Simulation summary

When ZnScAlO4 (P2/m) is calculated with r2SCAN meta-GGA, the net magnetic moment is 0.0 μB per atom. We ran HSE06 hybrid DFT on ScLaSe3 (Pnma, orthorhombic) and found that its net magnetic moment is 0.0 μB per atom. When Sc3Lu2O7 (Cm, monoclinic) is calculated with r2SCAN meta-GGA, the net magnetic moment is 0.0 μB per atom. We ran HSE06 hybrid DFT on Sn3N4 (I-43d, cubic) and found that its net magnetic moment is 0.0 μB per atom. When Sn5Pt5Ta4 (I-4, tetragonal) is calculated with r2SCAN meta-GGA, the net magnetic moment is 0.0 μB per atom. We ran r²SCAN+rVV10 on SnLa2S5 (Pbam, orthorhombic) and found that its net magnetic moment is 0.0 μB per atom. We ran r²SCAN+rVV10 on Bi2Sr4Te (I-42d, tetragonal) and found that its net magnetic moment is 0.0 μB per atom. When KZr3O2N2 (P63/mmc) is calculated with r2SCAN meta-GGA, the net magnetic moment is 0.0 μB per atom. We ran r2SCAN meta-GGA on SnTi7B12Sb (P3m1, trigonal) and found that its net magnetic moment is 0.0 μB per atom. When calcio-olivine (Ca2SiO4) is calculated with PBE0, the net magnetic moment is 0.0 μB per atom. When Ir7Co2Mn (Pm, monoclinic) is calculated with r2SCAN meta-GGA, the net magnetic moment is 0.1 μB per atom. We ran r2SCAN meta-GGA on HgNbTiB3 (P-3m1, trigonal) and found that its net magnetic moment is 0.0 μB per atom.